Zn3Se2S [Cmc21, #36] by DFT (r2SCAN) → mixing energy relative to ZnS and ZnSe in the P63mc structure 4.283 meV/atom
Zn6Se5S [P31m] by MS2 (remark: doubtful: it includes the strain energy of another functional's geometry) → mixing energy relative to ZnS and ZnSe in the P63mc structure 4.027 meV/atom